Re at the coincidence interface of Mo(110) with Ti(0001) (one solute atom per 1.05 nm², matched at 15:14 surface cells, rotated by 0.4°, Ti strained by 1.4% and -0.6%) was studied in RPBE (remark: not checked against measurements; an idealized interface, with no sites tried inside the Ti; the partner has distorted; a lower, rearranged form isn't counted; may depend strongly on the coverage), where its lowest segregation energy, referenced to a substitutional site in bulk Mo (negative values favour segregation) equals -1.25 eV.

Within HSE06-D3(BJ)//r2SCAN+rVV10, the reaction O-H* + SnCl4 → O-SnCl3* + HCl (first ligand exchange) on a-InGaZnO4 at a surface coverage of 6.9 OH/nm² (1.16 nm² cell) (remark: one patch of a glass that a learned potential made) is found to have a calculated thin-slab band gap including surface states before the reaction of 3.01 eV, a highest occupied level of the slab relative to the vacuum level before the reaction of -6.69 eV and an E_LUMO of the slab vs. vacuum (before the step) of -3.68 eV.

The 48 Zn atoms in amorphous In-Ga-Zn oxide (In:Ga:Zn = 1:1:4) (defect-free, quenched sample 5) was studied in DFT-r2SCAN (remark: not checked against measurements; a learned potential made the glass), where its one-sigma scatter of initial-state 1s BE shifts among Zn atoms equals 0.22 eV, its lowest initial-state Zn 1s BE shift relative to the site average equals -0.49 eV and its maximum initial-state Zn 1s binding-energy shift relative to the mean over these atoms equals 0.55 eV.

Mg-substituted perovskite BaZrO3 (1 Mg on Ba sites per 8 formula units) (stress-free, space group Amm2, pseudocubic axes a ≤ b ≤ c) was studied in DFT (LDA) (remark: the same calculation in r2SCAN+rVV10 missed its lab check; the cell is polar, so this may be a frozen ferroelectric's response), where its polar soft-mode frequency ωSM along a equals 216 cm^-1, its soft-mode wavenumber along b equals 225 cm^-1, its frequency of the soft mode polarized along c equals 225 cm^-1, its fraction of the a-axis ionic permittivity due to the soft mode equals 0.45, its fraction of the b-axis ionic permittivity due to the soft mode equals 0.20 and its soft-mode fraction of the ionic dielectric constant along c equals 0.20.

Within harmonic transition-state theory on rev-vdW-DF2, the reaction CHCHCHCHCCH2C* + O* → CHCCHCHCCH2C* + OH* on Ir(100) (remark: this method missed its lab check on barriers) is found to have a common logarithm of the rate constant of the forward reaction in s⁻¹ per site, at 200 °C and unit coverages of -1.2, a common logarithm of the rate constant of the forward reaction in s⁻¹ per site, at 300 °C and unit coverages of 1.4, a common logarithm of the rate constant of the forward reaction in s⁻¹ per site, at 400 °C and unit coverages of 3.2 and a log10 of the backward rate constant in site⁻¹ s⁻¹ at 300 °C and unit coverages of -3.9.

The reaction Ni* + 2 CO(g) → Ni(CO)2(g) at the added Ni atom (originally bonded to 3 Ni) on Ni(111) surface with an adatom (1.30 nm² cell) was studied in r2SCAN+rVV10 (remark: not checked against measurements), where its overall energy of reaction per atom etched equals -0.96 eV.

The ligand transfer F* + SiCl4 → Cl* + SiFCl3, which hands Cl to a top Ga atom (originally bonded to 3 N and 3 F) on GaN(0001) with three F for every four top Ga atoms (1.40 nm² cell) was studied in transition-state theory on ωB97M-V//r2SCAN+rVV10 (remark: r2SCAN+rVV10 missed its lab check on barriers; a higher saddle may lie on the way; a lower path may exist; other bonds change too; the polar slab has an unscreened field), where its log10 of the unimolecular rate constant in s⁻¹ at 150 °C, adsorbed state to transition state equals 9.8, its log10 of the unimolecular rate constant in s⁻¹ at 250 °C, adsorbed state to transition state equals 10.2 and its log10 of the unimolecular rate constant in s⁻¹ at 350 °C, adsorbed state to transition state equals 10.4.

Within HSE06 on r2SCAN geometries, an additional ruthenium atom in the amorphous Y2O3 matrix (charge +1, Fermi level at mid-gap, mean over cells' lowest sites) (remark: not checked against measurements; a learned potential made the glass; the glass settled further in some cells) is found to have a solution energy referenced to the isolated Ru atom of -3.15 eV.

the gas-phase dissociative electron attachment e⁻ + Sb(SiMe3)Cl2 → Sb(SiMe3)Cl + Cl⁻ was studied in CCSD(T)//ωB97X-D3(BJ) (remark: not checked against measurements), where its thermodynamic energy threshold E_thr at 0 K equals -0.20 eV.

Within r2SCAN with HSE06 band edges, an Er_Be center in wurtzite BeO (remark: this method missed its lab check) is found to have a lowest value of q among the stable charge states of -3 e.

Within harmonic transition-state theory on rev-vdW-DF2, Al(CH3CH(CH2)CH3)3* → Al(CH3CH(CH2)CH3)2* + CH3CH(CH2)CH3* over NiAl(110), Al/Ni-terminated, at 1.8 preadsorbed PF3 per nm² (1.64 nm² cell) (remark: this method missed its lab check on clean surfaces' barriers; the saddle has no imaginary mode on a rigid slab; may be too fast, as any rise to the separated fragments isn't counted) is found to have a log10(reaction probability per collision from the gas) at 300 °C, site blocking by the layer ignored of 0.0.

A Zn atom (bonded to 4 O; 2.37 Å from the defect) (the lower in coupling of 2 such) at interstitial H (charge -1; as H on metal; nearest metals Zn at 1.6 Å, Zn at 2.4 Å, Zn at 2.4 Å, Zn at 2.7 Å and Zn at 3.2 Å) in amorphous InZnO_x (In/Zn = 1/3) was studied in LAK on r2SCAN geometries (remark: such values missed their lab check; a learned potential made the glass; usually not the lowest form at this charge; includes a lasting rearrangement of the glass), where its C_Q(⁶⁷Zn) equals -18.7 MHz.

O-deficient, Sr-doped monoclinic Hf0.5Zr0.5O2 (P21/c), 3.12% of cation sites holding Sr and 1.56% of O sites empty for charge neutrality (clamped to the polar phase's (111) plane at +3% biaxial strain, in its own lowest orientation, one quasi-random Zr16Hf15SrO63 cell) was studied in HSE06 on r2SCAN+rVV10 geometries (remark: not checked against measurements), where its E_HOMO − E_HOMO(polar Pca2_1 film), anion-aligned equals -0.08 eV and its ΔEC relative to the polar Pca21 film (aligned at the anions) equals -0.06 eV.

A Br_i center in NiSi (space group Pnma, orthorhombic) (most stable site, Br takes a site of Si and pushes that atom out, Br next to 6 Ni and 3 Si, one Si atom moved from its own site to a site of Ni, host Ni displaced off the lattice sites) was studied in DFT-r2SCAN, where its q_Bader(Br) equals -0.39 e and its bromine atomic volume V from Bader partitioning equals 17.3 Å^3.

Within optB88-vdW on rev-vdW-DF2 geometries, an ordered monolayer of the phosphonic acid C10H6F17O3P (R-PO(OH)2 → RPO3H* + H*, R = 1H,1H,2H,2H-perfluorodecyl, H* on a surface anion) on (001) face of bare monoclinic ZrO2 (1.86 molecules per nm², 1 per cell) (remark: not checked against measurements; the surface may rebuild to a lower form; protons moved, so the layer isn't quite the equation's product; includes a rearrangement of the surface; the reference surface relaxed to a lower form) is found to have a SAM formation energy per molecule vs the unfunctionalized surface and gas-phase precursor (negative if exothermic) of -5.19 eV.

the oxidative attack of aqueous H2O2, together with NH3, on the Ge–Si bond of the SiGe model cluster Ge(SiH3)2(OH)-SiH3 (3 further explicit waters, etchant at 1 mol/L, its parts already together, multistep oxidation) was studied in ωB97M-V/SMD//B3LYP-D4 (remark: this method missed its lab check), where its ΔEel(separated reactants → reactant complex) equals -39.5 kJ/mol, its electronic energy of TS1 (Si–O bond formation and H transfer) relative to the separated reactants equals -15.8 kJ/mol, its electronic energy of the intermediate before bond cleavage, relative to separated reactants equals -34.0 kJ/mol, its electronic energy of the second transition state relative to the separated reactants (Ge-O forms, Ge-Si breaks and O-O breaks) equals -14.4 kJ/mol and its ΔEel(separated reactants → product complex) equals -487.7 kJ/mol.

an additional potassium atom in the amorphous WSi2 matrix (relaxed from the largest voids, mean over sites) was studied in DFT-r2SCAN (remark: not checked against measurements; a learned potential made the glass), where its solution energy referenced to bulk K equals 2.90 eV.

one Co adatom at the triangular-microfaceted B step of the Ag(111) surface was studied in r2SCAN+rVV10 (remark: this method missed its lab check on barriers), where its migration barrier on the upper terrace, by hopping equals 0.057 eV, its energy barrier for hops parallel to the step, at its lower edge equals 0.345 eV, its activation energy for hopping down over the step edge, starting at the upper edge equals 0.492 eV, its ΔEES for the hopping mechanism, ETS(descent) − ETS(terrace) equals 0.432 eV, its step-down diffusion barrier via atomic exchange, relative to the upper-edge site equals 0.087 eV and its ES barrier for descent by exchange, E_saddle(step) − E_saddle(terrace) equals 0.027 eV.

amorphous PtAl2 (melt-quenched) was studied in DFT-PBEsol (remark: a learned potential made the glass), where its density equals 8.61 g/cm3 and its volume change from the Fm-3m crystal with as many atoms (uncertain by 0.5 points or more) equals -6.2 %.

A B_In center in cubic In2O3 (C2-symmetric In site, charge +3, 1 unpaired electron, B relaxed off the site) was studied in DFT-PBEsol (remark: rough, as an atom is too loosely held to be harmonic), where its smallest eigenvalue of the on-site force-constant matrix of B equals 19.8 eV/Å², its middle eigenvalue of the on-site force-constant matrix of B equals 22.7 eV/Å² and its on-site force constant of B along the stiffest direction equals 32.1 eV/Å².

Within DFT-PBEsol, a 5-atom Mn cluster on bare RuAl(110) (lowest form found, unreacted with the surface) (remark: the same calculation in r2SCAN+rVV10 missed its lab check) is found to have a cluster binding energy per atom vs. separated adatoms on the surface (positive = bound) of 0.20 eV, a binding energy per atom relative to free atoms (positive = bound) of 4.09 eV and a fragmentation energy into adsorbed clusters of 3 and 2 atoms of 0.66 eV.

a slab model of the tetragonal HfO2 (101) surface (P42/nmc, free-standing, 5 cation layers) (indexed on a 3.6 × 3.6 × 5.2 Å cell, with 4 × (O added as a peroxide) on each face per 45 Å² cell) was studied in r2SCAN+rVV10 (remark: not checked against measurements; it may have no barrier to the lower form; only metastable), where its surface mean bond length of peroxide O coordinated to 3 cations equals 2.27 angstrom and its mean Bader atomic charge of peroxide O with cation coordination number 3 at the surface equals -0.71 e.

N2 on Rh(111) in the presence of preadsorbed acac (1.9 ligands/nm²) (1.57 nm² cell, acac: acetylacetonate) was studied in rev-vdW-DF2, where its net charge of the adsorbed species by Bader analysis equals -0.19 e, its adsorption-induced work function shift Δφ equals 0.06 eV and its largest harmonic frequency of the adsorbed species equals 2146 cm^-1.

Within DFT-PBEsol, the band of the antisymmetric C-H stretch of CH2 bonded to two C (mixed with the C-H stretch of CH bonded to two C and Ir; 3 modes per cell) at the reacting site after the step O-H* + Ir(EtCp)(cod) → O-Ir(cod)* + EtCpH (cod = 1,5-cyclooctadiene) on α-cristobalite SiO2(101) with 4.9 single silanols per nm² (1.6 nm² cell) (remark: another conformer than in r2SCAN+rVV10; the product may have lower forms) is found to have an average length of the stretching bonds of 1.104 angstrom.